Task: estimate the DFT (PBEsol) result for PbGeGa2F10 [C2] (remark: doubtful: the cell and its end members may not have kept one structure).
Answer: mixing energy relative to PbGaF5 and GeGaF5 in the C2/c structure 12.04 meV per atom